First-principles data

| compound | system | method | remark | result |
|---|---|---|---|---|
| freestanding Hf₀.₅Zr₀.₅O₂ membrane with (010) faces and 8 cation layers, derived from the centrosymmetric Pbcn polymorph | indexed with a = 4.9 Å, b = 5.7 Å, c = 5.2 Å, alternating Hf/Zr layers, no adsorbates | r2SCAN+rVV10 | not checked against measurements | mean bond length in cation layer 7 (counted from the face with the higher vacuum level) 2.087 Å; mean bond length in cation layer 8 (counted from the face with the higher vacuum level) 2.044 Å |
| unsupported (011) nanosheet comprising 7 cationic layers of m-HfO₂ (P21/c) | before adsorption | r2SCAN+rVV10 | not checked against measurements | mean bond length in cation layer 7 (counted from the face with the higher vacuum level) 2.062 Å |